formula, theory, mean Bader charge on gadolinium atoms [e], mean Bader charge on molybdenum atoms [e], mean Bader charge on oxygen atoms [e]
tetragonal Gd2Mo3O12, r²SCAN, 2.30, 2.75, -1.07